Computed values

r²SCAN+rVV10 run on IrCo2Al4 (R-3m) finished: density of states within about 0.2 eV of the Fermi energy = 0.578 states/eV per atom
optB88-vdW run on Mg2Zn3Al2 (C2/m) finished: density of states within about 0.2 eV of the Fermi energy = 0.297 states/eV per atom
r²SCAN+SOC run on (10-10) SrAgCu2Sb2 surface (P-3m1), d_slab = 7.6 Å finished: density of states within about 0.2 eV of the Fermi energy = 0.421 states/eV per atom
vdW-DF-cx run on (010) Ba3Pd2Ga2 surface (Immm), d_slab = 9.8 Å finished: density of states within about 0.2 eV of the Fermi energy = 0.658 states/eV per atom
DFT-PBEsol run on Mg5PdAg4, thin (101)-oriented layer, ~13 Å slab cut parallel to {510} of the cubic parent structure, with Cu occupying the outermost Ag sites finished: density of states within about 0.2 eV of the Fermi energy = 0.331 states/eV per atom
HSE03 run on (10-10) ZrPd2Sb surface (P63/mmc), d_slab = 11.5 Å finished: density of states within about 0.2 eV of the Fermi energy = 0.271 states/eV per atom
r²SCAN+D3(BJ)-ATM run on IrO3 (R-3c), (11-20) surface, 4.8 Å film finished: density of states within about 0.2 eV of the Fermi energy = 0.449 states/eV per atom
DFT-PBEsol run on (11-20) Hf6AlN surface (R-3), d_slab = 4.1 Å finished: density of states within about 0.2 eV of the Fermi energy = 1.033 states/eV per atom
r²SCAN+SOC run on MoIr3Al2 (P4/mmm) finished: density of states within about 0.2 eV of the Fermi energy = 0.239 states/eV per atom
DFT (r2SCAN) run on YNi2Al2 (I4/mmm) finished: density of states within about 0.2 eV of the Fermi energy = 0.804 states/eV per atom
hybrid DFT (HSE06) run on NiAuIn2 (P-3m1), (11-20) surface, 6.2 Å film (remark: doubtful) finished: density of states within about 0.2 eV of the Fermi energy = 0.383 states/eV per atom
hybrid DFT (HSE06) run on (11-20) Ni3Au2CuSn6 surface (P-31m), d_slab = 7.0 Å finished: density of states within about 0.2 eV of the Fermi energy = 0.433 states/eV per atom
r²SCAN+SOC run on (11-20) Ti4SiC2Sb surface (P-6m2), d_slab = 7.8 Å finished: density of states within about 0.2 eV of the Fermi energy = 0.460 states/eV per atom
vdW-DF-C09 run on (110) Ir2CoPt surface (P4mm), d_slab = 3.8 Å finished: density of states within about 0.2 eV of the Fermi energy = 1.617 states/eV per atom, spin polarisation in the vicinity of the Fermi level = -18.39 %, largest on-site spin moment = 1.580 μ_B
vdW-DF2 run on (10-10) Mn3Ni surface (P63/mmc), d_slab = 8.5 Å finished: density of states within about 0.2 eV of the Fermi energy = 1.012 states/eV per atom
BEEF-vdW run on MoRuGe4 (P21/m), (010) surface, 5.2 Å film finished: density of states within about 0.2 eV of the Fermi energy = 0.519 states/eV per atom
DFT-PBEsol run on (010) BaAgF6 surface (C2/m), d_slab = 11.5 Å finished: density of states within about 0.2 eV of the Fermi energy = 0.417 states/eV per atom
r²SCAN+D3(BJ)-ATM run on Ag3Cu (P4/nmm), (100) surface, 8.5 Å film (remark: doubtful) finished: density of states within about 0.2 eV of the Fermi energy = 0.345 states/eV per atom
N12 run on (001) NbVSi surface (Pnma), d_slab = 7.9 Å (remark: doubtful: the average over energy may be far from the value at the Fermi level itself, and can even change the other way) finished: density of states within about 0.2 eV of the Fermi energy = 0.785 states/eV per atom
MS0 run on TaMoS3Te (P2/m), 2D sheet, 2-layer slab finished: density of states within about 0.2 eV of the Fermi energy = 0.487 states/eV per atom
hybrid DFT (HSE06) run on (100) Pd7In surface (I4/mmm), d_slab = 3.9 Å finished: density of states within about 0.2 eV of the Fermi energy = 0.627 states/eV per atom
r²SCAN+SOC run on (100) HfTi2Ga2 surface (P4/mbm), d_slab = 10.8 Å finished: density of states within about 0.2 eV of the Fermi energy = 1.097 states/eV per atom
DFT-PBEsol run on (100) ruthenium dinitride surface (Pnnm), d_slab = 4.1 Å finished: density of states within about 0.2 eV of the Fermi energy = 0.657 states/eV per atom
hybrid DFT (HSE06) run on (100) AuSnSb2 surface (Cmmm), d_slab = 8.8 Å (remark: doubtful) finished: density of states within about 0.2 eV of the Fermi energy = 0.571 states/eV per atom
DFT (r2SCAN) run on (11-20) LaCo2 surface (P6/mmm), d_slab = 3.9 Å finished: density of states within about 0.2 eV of the Fermi energy = 0.831 states/eV per atom, spin polarisation in the vicinity of the Fermi level = -42.57 %, largest on-site spin moment = 1.711 μ_B
MS0 run on Pd3Au4 (Immm), (010) surface, 9.8 Å film finished: density of states within about 0.2 eV of the Fermi energy = 0.731 states/eV per atom
DFT (r2SCAN) run on CaCu9Cd2, thin (100)-oriented layer, with a thickness of about 8 Å (remark: doubtful) finished: density of states within about 0.2 eV of the Fermi energy = 0.342 states/eV per atom
DFT-PBEsol run on (101) SrNi4In2 surface (I4/mcm), d_slab = 11.0 Å finished: density of states within about 0.2 eV of the Fermi energy = 0.843 states/eV per atom
vdW-DF run on Sr3In4Al2 (C2/m), (010) surface, 4.9 Å film finished: density of states within about 0.2 eV of the Fermi energy = 0.601 states/eV per atom
hybrid DFT (HSE06) run on Y6Ru5Ag (Immm), (001) surface, 21.5 Å film finished: density of states within about 0.2 eV of the Fermi energy = 0.440 states/eV per atom
DFT-PBEsol run on (001) WRh3 surface (Pmmn), d_slab = 9.5 Å finished: density of states within about 0.2 eV of the Fermi energy = 1.097 states/eV per atom
HSE03 run on (100) Mg5In surface (Amm2), d_slab = 8.1 Å (remark: doubtful) finished: density of states within about 0.2 eV of the Fermi energy = 0.321 states/eV per atom